Computed values

Calculations on rhombohedral Ta₂WV₂C₅ (R3̄m, No. 166) with rev-vdW-DF2 yield a density of electronic states g(E) within roughly 0.2 eV on either side of the Fermi level of 0.507 states/eV per atom.

Calculations on monoclinic NiPt₃Ge₂Si₂ (Pm, No. 6) (shear strain of +3% between the [010] and [100] directions) with PBE yield a density of electronic states g(E) within roughly 0.2 eV on either side of the Fermi level of 0.302 states/eV per atom, a strain-induced change in total energy of 3.058 meV per atom and a σ_shear of 2.103 GPa.

Calculations on HfZrTiN3 (P3m1) (+2.25% biaxial strain in the (0001) plane) with r2SCAN+rVV10 yield a density of electronic states g(E) within roughly 0.2 eV on either side of the Fermi level of 0.343 states/eV per atom.

With rSCAN, we obtain for monoclinic Sn₄Cd₄CuAu (C2, No. 5) a density of electronic states g(E) within roughly 0.2 eV on either side of the Fermi level of 0.433 states/eV per atom.

Calculations on Ti6IrAg (Pm-3) with PBE yield a density of electronic states g(E) within roughly 0.2 eV on either side of the Fermi level of 1.303 states/eV per atom.

Calculations on fluorite-type cobalt disilicide (Fm3̄m, No. 225) (+1.6% equibiaxial strain in (001), other strain components zero) with r2SCAN yield a density of electronic states g(E) within roughly 0.2 eV on either side of the Fermi level of 0.333 states/eV per atom and a mean Fermi velocity ⟨vF⟩ of 7.739 10⁵ m/s.

With PBEsol, we obtain for NbSiC2 (R3m) a density of electronic states g(E) within roughly 0.2 eV on either side of the Fermi level of 0.461 states/eV per atom and a mean Fermi velocity ⟨vF⟩ of 3.394 10⁵ m/s.

Experimentally, ZnMn3N (Pm-3m) has an ordered moment of 0.617 μB (cubic, for Mn, 4.2 K, Mn I site). With PBEsol, we obtain for cubic ZnMn₃N (Pm3̄m, No. 221) (remark: not the ground state) a density of electronic states g(E) within roughly 0.2 eV on either side of the Fermi level of 0.807 states/eV per atom, an electron spin polarization in an energy window around EF of -18.84 % and a largest on-site spin moment of 1.343 μ_B.